harmonic transition-state theory on rev-vdW-DF2 run on reaction Pt(CH3)(Cp)* → Pt(Cp)* + CH3* on Pt(111) (remark: this method missed its lab check on barriers; an adsorbate's ring lies on the surface, and has nearly left its metal) finished: log10 of the forward rate constant in s⁻¹ (200 °C) = 6.9, log10 of the forward rate constant in s⁻¹ (300 °C) = 7.9, log10 of the forward rate constant in s⁻¹ (400 °C) = 8.6
harmonic transition-state theory on RPBE//rev-vdW-DF2 run on CH3C(CH)O(ads) → CH3CCH(ads) + O(ads) on Al-terminated NiAl(100) (remark: the surface itself rearranges) finished: log10 of the forward rate constant in s⁻¹ (200 °C) = 4.6, log10 of the forward rate constant in s⁻¹ (300 °C) = 5.9, log10 of the forward rate constant in s⁻¹ (400 °C) = 6.8, log10 of the backward rate constant in s⁻¹ (300 °C, per site at unit coverages) = -0.2
harmonic transition-state theory on rev-vdW-DF2 run on the reaction acac* + CH3OH* → Hacac* + CH3O* on Rh(100), Hacac: acetylacetone (enol), acac: acetylacetonate (remark: this method missed its lab check on barriers; close to its periodic image, so may depend on the cell's size; a lower minimum lies just before the saddle) finished: log10 of the forward rate constant in s⁻¹ (200 °C, per site at unit coverages) = 11.7, log10 of the forward rate constant in s⁻¹ (300 °C, per site at unit coverages) = 11.6, log10 of the forward rate constant in s⁻¹ (400 °C, per site at unit coverages) = 11.4
harmonic transition-state theory on RPBE//rev-vdW-DF2 run on reaction Ru(EtCp)2* + O* → Ru(EtCp)* + cyclo[C(CH2CH3)(O)CHCHCHCH]* on Ru(10-15) precovered with 5.9 O per nm², simulation cell of 1.69 nm² in the surface plane (remark: the layer rearranges into a higher form than its reference, and a lower one may exist; an adsorbate's ring lies on the surface, and has nearly left its metal; an adsorbed state may be short-lived; the search may have missed a lower arrangement of the layer; only an estimate, as no saddle converged; may be too fast, as any rise to the separated fragments isn't counted) finished: log10 of the forward rate constant in s⁻¹ (200 °C, per site at unit coverages) = -5.3, log10 of the forward rate constant in s⁻¹ (300 °C, per site at unit coverages) = -1.9, log10 of the forward rate constant in s⁻¹ (400 °C, per site at unit coverages) = 0.6
harmonic transition-state theory on optB88-vdW//rev-vdW-DF2 run on reaction Mo(Cp)* + O* → Mo* + cyclo[CH(O)CHCHCHCH]* on Mo(110) (remark: the same calculation in rev-vdW-DF2 missed its lab check on barriers; an adsorbate's ring lies on the surface, and has nearly left its metal; the saddle has no imaginary mode on a rigid slab; the saddle is only one stage's, and another may be higher; a lower path, on which other bonds change too, may exist; the barrier may be far too high, as the path may not begin at the reactant's lowest pose; DFT didn't follow the whole path) finished: log10 of the forward rate constant in s⁻¹ (200 °C, per site at unit coverages) = -12.1, log10 of the forward rate constant in s⁻¹ (300 °C, per site at unit coverages) = -7.9, log10 of the forward rate constant in s⁻¹ (400 °C, per site at unit coverages) = -5.0
harmonic transition-state theory on optB88-vdW//rev-vdW-DF2 run on CuI* dissociation step to Cu* + I* on θ-phase CuAl2(001), Al termination, 6.8 CH3 per nm² precoverage, simulation cell of 1.46 nm² in the surface plane (remark: the same calculation in rev-vdW-DF2 missed its lab check on clean surfaces' barriers; the surface itself rearranges; the layer rearranges into a higher form than its reference, and a lower one may exist; no saddle, as the path falls straight to the products) finished: log10 of the forward rate constant in s⁻¹ (200 °C) = 9.9, log10 of the forward rate constant in s⁻¹ (300 °C) = 10.3, log10 of the forward rate constant in s⁻¹ (400 °C) = 10.5, log10 of the reaction probability per collision from the gas (300 °C, if the layer doesn't block it) = 0.0
harmonic transition-state theory on RPBE//rev-vdW-DF2 run on HfH(NH2)F* → HfH(NH2)* + F* on Hf/N-terminated HfN(100) finished: log10 of the forward rate constant in s⁻¹ (200 °C) = 2.0, log10 of the forward rate constant in s⁻¹ (300 °C) = 3.9, log10 of the forward rate constant in s⁻¹ (400 °C) = 5.2, log10 of the backward rate constant in s⁻¹ (300 °C, per site at unit coverages) = 4.9
harmonic transition-state theory on RPBE//rev-vdW-DF2 run on CH3CH2C(O)CHCCCH* → CH2CH2C(O)CHCCCH* + H* on Ir(100) finished: log10 of the forward rate constant in s⁻¹ (200 °C) = 6.5, log10 of the forward rate constant in s⁻¹ (300 °C) = 7.5, log10 of the forward rate constant in s⁻¹ (400 °C) = 8.3, log10 of the backward rate constant in s⁻¹ (300 °C, per site at unit coverages) = 6.1
harmonic transition-state theory on r2SCAN+rVV10//rev-vdW-DF2 run on reaction AlH2(iPr-amd)* → AlH(iPr-amd)* + H* on Al-terminated Ni2Al3(10-11), iPr-amd: N,N'-diisopropylacetamidinate (remark: the same calculation in rev-vdW-DF2 missed its lab check on barriers) finished: log10 of the forward rate constant in s⁻¹ (200 °C) = 9.6, log10 of the forward rate constant in s⁻¹ (300 °C) = 10.6, log10 of the forward rate constant in s⁻¹ (400 °C) = 11.3, log10 of the backward rate constant in s⁻¹ (300 °C, per site at unit coverages) = 5.8, log10 of the reaction probability per collision from the gas (300 °C) = 0.0
harmonic transition-state theory on optB88-vdW//rev-vdW-DF2 run on Si3H8* → SiH3SiHSiH3* + H* on the Sc/Si-terminated ScSi(010) surface (lattice constants c < a < b) (remark: the same calculation in rev-vdW-DF2 missed its lab check on barriers; it probably has a faster way to split) finished: log10 of the forward rate constant in s⁻¹ (200 °C) = 10.5, log10 of the forward rate constant in s⁻¹ (300 °C) = 11.3, log10 of the forward rate constant in s⁻¹ (400 °C) = 11.9, log10 of the backward rate constant in s⁻¹ (300 °C, per site at unit coverages) = 8.0, log10 of the reaction probability per collision from the gas (300 °C) = 0.0
harmonic transition-state theory on optB88-vdW//rev-vdW-DF2 run on reaction Ru(cyclo[CCHCHCHCHCH])(chd)* → Ru(chd)* + cyclo[CCHCHCHCHCH]* on Al/Ru-terminated RuAl(110), chd: 1,3-cyclohexadiene (remark: the same calculation in rev-vdW-DF2 missed its lab check on barriers; an adsorbate's ring lies on the surface, and has nearly left its metal) finished: log10 of the forward rate constant in s⁻¹ (200 °C) = -0.7, log10 of the forward rate constant in s⁻¹ (300 °C) = 1.7, log10 of the forward rate constant in s⁻¹ (400 °C) = 3.4
harmonic transition-state theory on RPBE//rev-vdW-DF2 run on surface step MoF5* + H* → MoF4* + HF* on the Mo/Si-terminated (110) surface of tetragonal MoSi2 finished: log10 of the forward rate constant in s⁻¹ (200 °C, per site at unit coverages) = -3.8, log10 of the forward rate constant in s⁻¹ (300 °C, per site at unit coverages) = -1.0, log10 of the forward rate constant in s⁻¹ (400 °C, per site at unit coverages) = 1.0, log10 of the backward rate constant in s⁻¹ (300 °C, per site at unit coverages) = 0.3
harmonic transition-state theory on RPBE//rev-vdW-DF2 run on dissociation of AlH(CH3)2* into AlH(CH3)* and CH3* on the Al-terminated Al3Ta(110) slab precovered by CH3 at 8.6 per nm², simulation cell of 1.4 nm² in the surface plane (remark: an adsorbed state may be short-lived; the layer has a lower arrangement that the search missed; the surface itself rearranges; the layer rearranges into a higher form than its reference, and a lower one may exist; only an estimate, as no saddle converged; may be too fast, as any rise to the separated fragments isn't counted; a reactant or product has no intact minimum) finished: log10 of the forward rate constant in s⁻¹ (200 °C) = -9.1, log10 of the forward rate constant in s⁻¹ (300 °C) = -5.9, log10 of the forward rate constant in s⁻¹ (400 °C) = -3.6